DFT results

Crystal & Symmetry & Case & Method & Remark & Result \\
\hline
Sr$_3$RhN$_3$ & P6$_3$/m, no. 176 & (0001) surface, 13.1 Å thick & DFT-r2SCAN & - & mean nearest-neighbour (NN) spacing 2.200 Å; distance between the top and bottom atomic planes of the slab 10.53 Å; minimum nearest-neighbour distance 1.867 Å \\
kieserite-type H$_2$CoSO$_5$ & - & - & DFT-PBEsol & doubtful & calculated largest eigenvalue gap in the neighborhood of the Fermi level 1.007 eV \\
Fe$_6$PdNi$_5$ & Cmmm, no. 65 & neutral O$_\text{i}$ defect, 36-atom simulation cell & HSE03 & doubtful & total spin moment m$_s$ of the cell 66.51 μ_B \\
Mg$_2$Ni$_3$In & P6$_3$/mmc, no. 194 & neutral V$_\text{Ni}$ defect, pure-element reservoirs, 36-atom supercell & DFT-r2SCAN & - & formation energy 1.07 eV \\
In2Te & - & (100) film, about 9 Å thick, with Ag for the outermost In & DFT-HSE06 & - & calculated band gap 0.00 eV \\
Hf$_4$AlP & I422, no. 97 & (100) surface, 9.8 Å thick & DFT-r2SCAN & - & surface formation energy 2.51 J/m^2 \\
Ru2Co2NiSi10 & - & (110) film, about 9 Å thick (on the ordered crystal's own axes) & HSE12 & doubtful: this k-mesh is coarse for a metal & work function 5.00 eV \\
Ca$_2$Cu$_3$ZnGe$_4$ & P$\bar{4}$m2, no. 115 & neutral V$_\text{Ge}$ defect (site 3 of 3), 30-atom simulation cell & BEEF-vdW & - & DOS within ~0.4 eV of E$_F$ 0.395 states/eV per atom \\
TaNb$_4$VN$_6$ & R3, no. 146 & - & r²SCAN-L & - & DOS within ~0.4 eV of E$_F$ 0.227 states/eV per atom \\
In5Al2As7 & I-4m2 & Pb substituting for In (site 1 of 3), 1 in 10 & MS2 & doubtful: it includes the strain energy of another functional's geometry & energy of substitution 1.26 eV \\
BaSnBi$_2$ & - & thin (001)-oriented layer, slab thickness of about 9 Å, indexed in the ordered cell, Bi atoms nearest the surface replaced with P & rev-vdW-DF2 & doubtful: the cells may differ in a second way, such as a distortion that only some of them made, so their differences needn't come from the stated change & DOS within ~0.2 eV of E$_F$ 0.609 states/eV per atom \\
wurtzite-derived Zn$_2$PN$_3$ & - & Ni$_\text{P}$ defect, 25% Ni-doped & r²SCAN+rVV10 & - & total spin moment m$_s$ of the cell 1 μ_B; maximum atom-resolved spin moment 0.632 μ_B \\
K2PdTe2 & Immm & - & DFT-HSE06 & - & calculated band gap 0.91 eV \\
AlZrTaO6 & P42nm & neutral O interstitial, 36-atom cell, from the pure elements & GAM & doubtful: it includes the strain energy of another functional's geometry & formation energy 1.94 eV \\
HfTiNi2 & P21/m & (010) surface, 9.9 Å film & r²SCAN+rVV10 & - & DOS within ~0.2 eV of E$_F$ 0.830 states/eV per atom \\
Ga$_4$P$_2$SbAs & Pm, no. 6 & - & DFT-HSE06 & - & ρ$_{calc}$ 4.868 g/cm^3; mean nearest-neighbour (NN) spacing 2.412 Å; length of lattice vector a 6.597 Å; lattice constant b 4.003 Å; cell parameter along the c axis 6.942 Å; interaxial angle β in the conventional cell 90.04 ° \\
Sc$_2$SnN & - & thin (11$\bar{2}$0)-oriented layer, slab thickness of about 10 Å, indexed in the ordered cell, Sc atoms nearest the surface replaced with Al & DFT-HSE06 & - & calculated band gap 0.00 eV \\
SnLa$_2$PbO$_6$ & R3, no. 146 & - & DFT-PBEsol & - & ρ$_{calc}$ 7.136 g/cm^3; mean nearest-neighbour (NN) spacing 2.168 Å; length of lattice vector a 5.882 Å; cell parameter along the c axis 32.61 Å; mean interatomic distance between lanthanum and its 3 nearest neighbouring atoms 2.390 Å \\
CaPtGe & Imm2, no. 44 & (100) surface, 4.3 Å thick & SCAN+rVV10 & - & DOS within ~0.2 eV of E$_F$ 0.333 states/eV per atom \\
ZrPdIn$_2$ & P4/mmm, no. 123 & neutral In$_\text{i}$ defect, pure-element reservoirs, 32-atom supercell & SCAN+rVV10 & doubtful: it includes the strain energy of another functional's geometry & formation energy 4.10 eV \\
Hg$_4$AgPd$_4$ & I4/mmm, no. 139 & - & MACE-MPA-0 (machine-learned potential) & - & elastic stiffness coefficient c$_{44}$ 33.51 GPa; frequency of the highest optical mode at Γ in the computed cell 146.1 cm-1; Voigt-Reuss-Hill Poisson ratio ν$_{VRH}$ 0.378; polycrystalline longitudinal elastic wave velocity v$_l$ 3.013 km/s; polycrystalline shear wave velocity 1.335 km/s; θ$_D$ from the mean sound velocity 169.8 K \\
Ir$_4$SbAs$_3$S$_4$ & R3, no. 146 & - & DFT-HSE06 & - & calculated band gap 2.30 eV \\
La$_3$ScSn$_{12}$ & P4/mmm, no. 123 & - & BEEF-vdW & - & DOS within ~0.4 eV of E$_F$ 0.598 states/eV per atom \\
AgPbI3 & Cmc21 & sheet, 2 layers & rev-vdW-DF2 & - & directional harmonic mean hole mass ⟨1/m$_h$*⟩⁻¹ 1.427 m₀ \\